Simulation summary

formula; space group; theory; result
CdZn2Te3; Cc; r2SCAN+rVV10 shifted to the HSE06 gap; "refractive index at 589 nm (at 11° from c) 3.08; refractive index at 589 nm (along b) 3.10; refractive index at 589 nm (at 30° from a) 3.10"
NaScVBr6; P-31c; r2SCAN+U+rVV10; "field gradient Vzz (Br) -15.0 ×10²¹ V/m²; field gradient's asymmetry (Br) 0.05; quadrupole coupling size (Br) 112 MHz; highest NQR line (Br) 55.8 MHz"